## FeCo2 (I4/mmm, No. 139)
DFT (r2SCAN) results
net moment: 2.19 μB per atom

## TbPt2CuGa2 (Cmmm)
DFT (r2SCAN) results
remark: 4f moments left out
net moment: 0.00 μB per atom

## Cu2ZnGeTe2S2 (C2)
r2SCAN+rVV10 results
net moment: 0.00 μB per atom

## Bi3O2S3 (I4/mmm, No. 139)
r2SCAN+D4 results
net moment: 0.00 μB per atom

## Y5Ag2Bi (I4/mcm, No. 140)
r2SCAN+rVV10 results
net moment: 0.00 μB per atom

## MoAlSi (P3_212, No. 153)
DFT (r2SCAN) results
net moment: 0.00 μB per atom

## olivine MgFeSiO4
r2SCAN+U results
net moment: 0.00 μB per atom

## cubic In2O3
hybrid DFT (HSE06) results
net moment: 0.00 μB per atom

## LiScSiO4 (Pnma, No. 62)
DFT (r2SCAN) results
net moment: 0.00 μB per atom

## η-Ta2N3
DFT (r2SCAN) results
net moment: 0.00 μB per atom

## Co13Pt2 (P-1)
DFT (r2SCAN) results
net moment: 1.76 μB per atom

## CsK(ClO4)2 (P2_1/m, No. 11)
DFT (r2SCAN) results
net moment: 0.00 μB per atom

## Zr2RuGa3 (P63/mmc)
r2SCAN+rVV10 results
net moment: 0.12 μB per atom

## Y8V7MoO32 (I-4, No. 82)
B3LYP results
remark: the magnetic order is undecided
net moment: 0.02 μB per atom

## Y(NO3)3 (P21/c)
r2SCAN+rVV10 results
net moment: 0.00 μB per atom

## Rb2CdSiTe4 (I-42m, No. 121)
r2SCAN+rVV10 results
net moment: 0.00 μB per atom